[HSE06] Ge dangling bond (backed by three Si) with N in place of the Ge near the interface of SiO2 on relaxed Si0.75Ge0.25(001), at a depth of 0.6 Å in the Si0.75Ge0.25 from interface 2 (remark: one site in one model; this method missed its lab check): A_iso(29Si) of the atom with the highest spin population, q = -1 = -421.4 MHz
[BEEF-vdW on rev-vdW-DF2 geometries] clean monoclinic ZrO2(-111), ordered monolayer of the carboxylic acid C12H25NO2 (R-COOH → RCOO* + H*, R = 11-aminoundecyl, H* on a surface anion), 2.25 molecules/nm², 1 per cell (remark: not checked against measurements): reaction energy per molecule relative to the uncoated surface and gas-phase molecules (negative = favorable) = -2.54 eV
[r²SCAN+rVV10] amorphous GeS2, reaction S-S + HBr → S-Br + H-S of one molecule with one S-S bond, at one 2.06 Å bond picked for a low transition state, with the attacked S bonded to 1 S and 1 Ge, and the leaving S to 2 S at an angle of 107° to the bond (remark: barely checked against measurements; a learned potential made the glass; probably about 0.2 eV too low, to judge by coupled cluster on molecules; the highest of 3 saddles; a higher saddle may lie on the way): E_TS (vs. free gas + empty glass) = 0.86 eV, E_act with respect to the molecule's most favorable state next to the bond = 1.20 eV
[harmonic transition-state theory on RPBE//rev-vdW-DF2] the reaction Ti(CH3)Cl3* → Ti(CH3)Cl2* + Cl* on Al-terminated Al3Ti(110) precovered with 17.1 H per nm², 1.4 nm² cell (remark: the search may have missed a lower arrangement of the layer; may be too fast, as any rise to the separated fragments isn't counted): log₁₀ of the forward rate constant k_f (s⁻¹) at 200 °C = 9.6, log₁₀ of the forward rate constant k_f (s⁻¹) at 300 °C = 10.0, log₁₀ of the forward rate constant k_f (s⁻¹) at 400 °C = 10.4
[ωB97M-V/SMD//B3LYP-D4] intermediate II of the aqueous-phase, H3PO4-assisted hydrolysis of Si–O in SiF3–OSi(OH)F2 (SiO2 cluster), 3 further explicit waters, etchant at 1 mol/L, associative path; at this point: adduct: Wiberg bond order between the central Si and the leaving O = 0.64, partial charge on the central Si from IAO population analysis = 2.02 e, IAO partial charge of the leaving oxygen atom = -1.03 e
[r2SCAN] amorphous In-Ga-Zn-O (In:Ga:Zn = 2:3:1), O atom (bonded to 3 In and 1 Zn; 3.70 Å from the defect) at an O vacancy holding one H (charge +1; as H on metal; the missing O was bonded to 3 In and 1 Ga; nearest metals In at 2.3 Å, In at 2.4 Å, Ga at 2.4 Å, In at 2.5 Å and Ga at 2.8 Å) (remark: such values missed their lab check; a learned potential made the glass): nuclear quadrupole coupling constant C_Q of ¹⁷O = -1.37 MHz, η_Q = 0.21
[DD-r²SCAN] α-quartz silica, zirconium–vacancy complex (Zr_Si–V_Si), spin state with total moment 0 μB for defect charge -2 and 1 μB for defect charge -3, metastable form of the defect at charge -2 (remark: it has rearranged away from the named sites; the same atoms are lower as another defect; a lower electronic state was found; one charge is never the lowest (negative U); an unsure charge correction; such values missed their lab check): vertical absorption energy for exciting an electron from the defect at charge -3 to the conduction band = 8.32 eV, vertical emission energy for recombination of a valence band hole with the defect in charge state -3 = 2.26 eV
[HISS] a Ga vacancy near the interface of HfO2 on GaN(0001), 6.1 Å into the GaN from interface 1, the Ga face, (0001), of GaN against HfO2, at a site bonded to 4 N (remark: one site in one model; the defect moves or rebonds away from this site; the same calculation in HSE06 missed its lab check): E(+4/+3) − E_V, with E_V of GaN = 0.76 eV, E(+3/0) − E_V, with E_V of GaN = 1.24 eV
[r²SCAN on HSE06 geometries] rutile germanium dioxide, germanium-site tungsten, charge +1, spin 1/2, about D2h symmetry, nucleus: Ge with 6 O at 1.85 to 1.92 Å, 2.95 Å from the atom with the most spin, mean of 2 alike (remark: the isotropic part lacks core polarization): isotropic ⁷³Ge hyperfine constant = -76.2 MHz, ⁷³Ge anisotropic hf coupling A_aniso (A∥ = A_iso + 2A_aniso) = -0.92 MHz
[HSE06] N replacing O near the interface of SiO2 on the polar Al0.25Ga0.75N surfaces, Al0.25Ga0.75N(0001) metal face/a-SiO2 interface 1, 2.2 Å into the SiO2, at a site bonded to 2 Si (remark: one site in one model; includes a wider rearrangement of the stack; this method missed its lab check): E(+2/+1) − E_V, with E_V of Al0.25Ga0.75N = 0.85 eV, (+2/+1) charge transition level below the CBM of Al0.25Ga0.75N = 2.87 eV, (+2/+1) charge transition level above the VBM of amorphous SiO2 = 1.85 eV, CTL (+2/+1) depth below the a-SiO2 CBM = 5.62 eV, E(0/-1) − E_V, with E_V of Al0.25Ga0.75N = 1.29 eV, (0/-1) charge transition level below the CBM of Al0.25Ga0.75N = 2.43 eV
[HSE06] ordered Hf0.5Zr0.5O2 (Pc, No. 7), strontium–hydrogen complex (Sr_Hf–H_i), polar orthorhombic phase, Hf and Zr in alternate (001) planes, charge 0, spin 1/2, about C1 symmetry, nucleus: O with 2 Hf at 2.04 to 2.14 Å and 1 Zr at 2.17 Å, 4.56 Å from the atom with the most spin (remark: this charge is never the stable one): isotropic part of the ¹⁷O hyperfine tensor = -2.92 MHz, anisotropic part b of the ¹⁷O hyperfine interaction (A∥ = a_iso + 2b) = -2.99 MHz, ¹⁷O nuclear quadrupole coupling e²Qq/h = 1.57 MHz, quadrupolar asymmetry parameter η_Q = 0.55, integrated spin magnetization in the atom's Voronoi volume = 0.016 electrons, l = 1 component of the spin population in the atom's PAW sphere = 0.015 electrons
[r2SCAN] amorphous Ga-Zn oxide (Ga:Zn = 2:1), O atom (bonded to 2 Ga and 1 Zn; 2.80 Å from the defect) at an O vacancy holding one H (charge +1; as H on metal; the missing O was bonded to 2 Ga and 1 Zn; nearest metals Ga at 2.1 Å, Zn at 2.4 Å, Ga at 2.5 Å, Ga at 2.6 Å and Zn at 3.2 Å) (remark: such values missed their lab check; a learned potential made the glass): nuclear quadrupole coupling constant C_Q of ¹⁷O = 5.85 MHz, η_Q = 0.80
[RPBE//r²SCAN+rVV10] bare monoclinic HfO2(-111), ligand transfer O* + SOF2 → O-SOF* + F*, which hands F to a top Hf atom (originally bonded to 6 O), 1.31 nm² cell (remark: not checked against measurements): ΔE_ads before reaction (negative if bound) = 0.14 eV, energy of reaction, separated reactants to product = -1.21 eV
[harmonic transition-state theory on RPBE//rev-vdW-DF2] dissociation of adsorbed O2 into 2 adsorbed O atoms on Ir(211) at an O precoverage of 9.1 nm⁻², periodic surface cell of 1.09 square nanometres (remark: the layer has a lower arrangement that the search missed; the layer rearranges into a higher form than its reference, and a lower one may exist; the search may have missed a lower arrangement of the layer; any barrier to entering the layer is left out): log10 of the unblocked reaction probability per gas-surface encounter at 300 °C (no blocking by the layer) = -5.7
[ωB97X-D3(BJ)] Si(OCH3)4 + HCOOH → Si(OCH3)3(OCHO) + CH3OH protolysis transition state in the gas phase, singlet-state reaction: imaginary frequency magnitude = 56 cm-1, net charge of the first reactant fragment from Hirshfeld population analysis = 0.02 e
[LAK on r²SCAN geometries] amorphous In-Ga-Zn-O (In:Ga:Zn = 1:3:2), O atom (bonded to 1 In, 1 Ga and 2 Zn; 3.71 Å from the defect) at an O vacancy holding two H (charge +2; as one H on metal and a hydroxyl; the missing O was bonded to 1 Ga and 3 Zn; nearest metals Zn at 1.8 Å, Zn at 1.9 Å, Ga at 2.2 Å, Zn at 2.9 Å and Ga at 3.3 Å) (remark: such values missed their lab check; a learned potential made the glass): nuclear quadrupole coupling constant C_Q of ¹⁷O = 2.18 MHz
[ωB97M-V//ωB97X-D3(BJ)] gas-phase ligand exchange TaH3Cp2 + Al(CH3)3 → TaH3(CH3)Cp + Al(CH3)2Cp (remark: not checked against measurements): enthalpy of reaction at 298 K = 187.8 kJ/mol, ΔG_r at 1 bar and 100 °C = 174.8 kJ/mol, ΔG_r at 1 bar and 200 °C = 170.8 kJ/mol, ΔG_r at 1 bar and 300 °C = 166.7 kJ/mol, ΔG_r at 1 bar and 400 °C = 162.5 kJ/mol
[r²SCAN-D4//ωB97X-D3(BJ)] the gas-phase dissociative electron attachment e⁻ + MnCp(CO)(NH3) → Mn(CO)(NH3)⁻ + Cp (remark: not checked against measurements; a ground state's spin is unsure): thermodynamic threshold energy at 0 K = 3.23 eV
[HSE06 on r²SCAN+rVV10 geometries] polar orthorhombic HfO2 (No. 29) with 3.12% of the anions replaced by N and 1.56% of the O sites vacant to balance charge, clamping: polar-phase (001) plane at -2% biaxial strain, orientation: lowest in energy for this phase, cell: Hf32O61N2 (remark: not checked against measurements): energy above the polar Pca2_1 film = -36.3 meV per formula unit
[r2SCAN] cubic Sc2O3 (Ia-3), F migration by the vacancy mechanism, path: the lowest for long-range travel, on O's site, paired with a vacancy of O, charge +1 (remark: not checked against measurements): migration energy ΔE_m = 2.11 eV
[r2SCAN] Ga vacancy near the SiO2/GaN(1-100) interface, distance into GaN from interface 2: 0.6 Å, first coordination shell of 3 N and 1 O (remark: one site in one model; a metastable level in HSE06; includes a wider rearrangement of the stack; the carrier is trapped on other atoms nearby; not converged with the cell's size; the same calculation in HSE06 missed its lab check): E(+3/+2) − E_V, with E_V of GaN = 0.46 eV, E(+2/+1) − E_V, with E_V of GaN = 0.08 eV
[r2SCAN] pentatitanium trisilicide (P63/mcm, No. 193), indium diffusion via vacancies, substituting for Ti, as a complex with a vacant Ti site: In magnetic moment in the lowest-energy configuration = 0 μ_B, ΔV_rel (ground state) = -1.1 Å³, d_min(In-Si) in the lowest-energy configuration = 2.66 Å, d_min(In-Ti) in the lowest-energy configuration = 3.04 Å
[r²SCAN+rVV10] OSG (SiCOH) with a Si-CH2-Si to Si-O-Si ratio of 1:3 (Si32C16O48H32 cell), reaction Si-C + HBr → Si-Br + H-C of one molecule with one Si-C bond, cleavage product of one typical scissile bond (1.85 Å), from attack at Si bearing 2 O and 2 C, leaving-group C attached to 2 H and 2 Si at 110°, 110° and 111° to the original bond (remark: the glass is a bond-switching model): r(Si_attacked–C_leaving) = 3.68 Å, Si(attacked)–Br(molecule) distance = 2.22 Å, distance between the attacking molecule's bromine and the transferring hydrogen = 2.54 Å, distance d(C–H) between the leaving and transferred atoms = 1.08 Å
[r2SCAN] amorphous In-Ga-Zn-O (In:Ga:Zn = 1:1:4), Zn atom (bonded to 4 O; to 5 O without the defect; 2.54 Å from the defect) at interstitial H (charge +1; as a hydroxyl; nearest metals Zn at 2.3 Å, Ga at 2.4 Å, Zn at 2.5 Å, Ga at 2.6 Å and Zn at 3.1 Å) (remark: such values missed their lab check; a learned potential made the glass; includes a lasting rearrangement of the glass): ⁶⁷Zn quadrupolar coupling constant C_Q = 19.0 MHz, η_Q = 0.73
[r2SCAN] Ga2O3 in the amorphous phase, Ga atom (bonded to 4 O; 3.14 Å from the defect) at an O vacancy (charge +2; the missing O was bonded to 3 Ga; nearest metals Ga at 2.0 Å, Ga at 2.2 Å, Ga at 2.6 Å, Ga at 3.1 Å and Ga at 3.4 Å) (remark: such values missed their lab check; a learned potential made the glass): gallium-71 quadrupolar coupling C_Q = 12.2 MHz, η_Q = 0.38
[harmonic transition-state theory on optB88-vdW//rev-vdW-DF2] the reaction MoO2Cl2* + Al* → MoO2Cl* + AlCl* on Mo(321) precovered with 5.4 Al per nm², 1.11 nm² cell (remark: the same calculation in rev-vdW-DF2 missed its lab check on clean surfaces' barriers; it may split as it lands; may be too fast, as any rise to the separated fragments isn't counted): log10(k_f/s⁻¹) at 200 °C, per site at unit coverages = 8.7, log10(k_f/s⁻¹) at 300 °C, per site at unit coverages = 9.4, log10(k_f/s⁻¹) at 400 °C, per site at unit coverages = 9.9
[HSE06-D3(BJ)//r²SCAN+rVV10] hydroxylated α-Al2O3(0001), with 15.3 bridging OH per nm², reaction O-TaCl4* + H2O → O-TaCl3(OH)* + HCl (co-reactant's ligand exchange; following O-H* + TaCl5 → O-TaCl4* + HCl; the grafted Ta is bonded to one O and two OH of the surface), 1.37 nm² cell: calculated thin-slab E_g including surface states prior to reaction = 4.32 eV, vacuum-aligned highest occupied eigenvalue of the initial slab = -7.66 eV, slab LUMO energy relative to vacuum before the reaction step = -3.34 eV, calculated thin-slab band gap including surface states at the transition state = 3.81 eV, calculated post-reaction bandgap of the thin slab with surface states included and any volatile product desorbed = 4.77 eV, energy of the slab's highest occupied state with respect to vacuum after reaction and desorption of any gaseous byproduct = -7.76 eV
[HSE06 on r²SCAN geometries] amorphous oxide of In and Zn in the atomic ratio 2:1, hydroxyl's H at interstitial H (charge -1; with two electrons trapped on metals) (remark: such values missed their lab check, which had only other elements; a learned potential made the glass; most sites may ionize in a larger cell; some sites aren't minima in HSE06; most sites include a lasting rearrangement of the glass; most sites are probably less stable than at charge +1): ²H NQCC magnitude abs(C_Q), averaged over the 6 sites where its O is bonded to 3 In = 0.234 MHz, ²H C_Q magnitude (mean of the 3 sites on O bonded to 1 In and 1 Zn) = 0.223 MHz, ²H C_Q magnitude (mean of the 9 sites on O bonded to 1 In and 2 Zn) = 0.261 MHz
[RPBE + transition-state theory with r²SCAN vibrations] tungsten vacancy on Si-terminated C11b WSi2(101), ideal bulk truncation, energetically most favorable termination (remark: the same calculation in r2SCAN missed its lab check on pure metals' adatoms; a lower path may exist; a lower form of the defect may exist; may depend on the cell's size; may not be converged with the cell's size; uses lower magnetic states in which it wasn't relaxed; this ideal face wouldn't be stable in equilibrium): log10 D_defect (cm²/s) at 300 °C, ∥ [010] = -24.6, base-10 logarithm of the surface mass-transport coefficient δD in cm³ s⁻¹ in the [010] direction at 100 °C, stoichiometric material = -58.8, base-10 logarithm of the surface mass-transport coefficient δD in cm³ s⁻¹ in the [010] direction at 300 °C, stoichiometric material = -40.8, base-10 logarithm of the surface mass-transport coefficient δD in cm³ s⁻¹ in the [010] direction at 400 °C, stoichiometric material = -35.8
[HSE06 on r²SCAN geometries] amorphous In-Ga-Zn-O (In:Ga:Zn = 1:2:1), In atom (neighbours O at 2.13, 2.14, 2.14, 2.15, 2.21 and 2.45 Å; nearest metal Zn at 3.02 Å; 3.59 Å from the defect) at an O vacancy (charge +1; the missing O was bonded to 3 Ga; nearest metals Ga at 1.8 Å, Ga at 1.9 Å, Ga at 2.2 Å, Zn at 2.8 Å and Ga at 3.5 Å) (remark: not checked against measurements; a learned potential made the glass; this method's Ga and In couplings were 30 to 70% too small in two measured radicals; the isotropic part lacks core polarization; this form is never the stable one in HSE06): A_iso(¹¹⁵In) = 54.1 MHz, ¹¹⁵In hyperfine coupling tensor principal component (smallest in magnitude) = 51.3 MHz, ¹¹⁵In A-tensor principal value (middle by absolute value) = 51.8 MHz, principal hyperfine parameter A_ii of ¹¹⁵In (largest in magnitude) = 59.2 MHz
[HISS] an O vacancy near the interface of monoclinic HfO2(001) on amorphous SiO2, 5.9 Å into the monoclinic HfO2 from interface 2, total charge +1, reaction: H in the O vacancy → the vacancy + H on a nearby anion (remark: one path at one site in one model; the end is hardly a minimum; the products have a lower arrangement; not checked against measurements): reverse barrier = 0.03 eV, energy of reaction (final minus initial state) = 3.36 eV
[PBE0-D3(BJ)/SMD//B3LYP-D4] aqueous reaction with reactants SiH(CH3)2(OSiH3) and H2O and products SiH(OH)(CH3)2 and SiH3(OH), undissociated solutes at 1 mol L⁻¹ in pure water, no explicit solvent molecules (remark: checked against only a few measurements): Gibbs free energy of reaction at 25 °C = 7.6 kJ/mol